First-principles data

Calculations on a wurtzite AlN(0001) capacitor with short-circuited Cr(110) electrodes (t<sub>FE</sub> = 8 cation layers, Cr (bcc) strained to the FE, abrupt interfaces, single domain) with r2SCAN+rVV10 (remark: not checked against measurements) yield a P<sub>⊥</sub>(mid-film)/P<sub>⊥</sub>(bulk) of 102 %.
Calculations on an MFM capacitor at 0 V (ferroelectric: tetragonal P4mm PbTiO<sub>3</sub> (001), both electrodes: Pt (001)) (17 cation planes thick, ending in PbO, fcc Pt strained to fit the film, abrupt single-domain model, with Ca in place of all the outermost cations at its top interface, polarized away from the top interface) with r2SCAN+rVV10 (remark: not checked against measurements) yield a P<sub>⊥</sub>(mid-film)/P<sub>⊥</sub>(bulk) of 91 %.
Calculations on a Pca2_1 Hf<sub>0.5</sub>Zr<sub>0.5</sub>O<sub>2</sub>(001) ferroelectric capacitor with Si-terminated CoSi<sub>2</sub>(001) electrodes under short-circuit boundary conditions (t = 12 cation layers, ordered alloy, fluorite CoSi<sub>2</sub> strain-matched to the film, abrupt monodomain model, P = 0 for cubic fluorite) with r2SCAN+rVV10 (remark: not checked against measurements; the electrode is strained by up to 5.1%) yield a P<sub>⊥</sub>(mid-film)/P<sub>⊥</sub>(bulk) of 100 %.
Calculations on a wurtzite Al<sub>0.67</sub>Sc<sub>0.33</sub>N(0001) capacitor with short-circuited Pt(111) electrodes (8 cation planes thick, ordered alloy with zigzag chains of the rarer cation, fcc Pt strained to fit the film, abrupt single-domain model, with Mg in place of all the outermost cations at its top interface, polarized away from the top interface) with r2SCAN+rVV10 (remark: not checked against measurements) yield a P<sub>⊥</sub>(mid-film)/P<sub>⊥</sub>(bulk) of 100 %.
Calculations on a wurtzite ZnO(0001) capacitor with short-circuited Al(111) electrodes (8 cation planes thick, fcc Al strained to fit the film, single domain) with r2SCAN+rVV10 (remark: not checked against measurements; an electrode reconstructed; an interface reacted; carriers spilled into the film in r2SCAN+rVV10, so barriers and fields reflect a pinned band edge, not the interface) yield a P<sub>⊥</sub>(mid-film)/P<sub>⊥</sub>(bulk) of 100 %.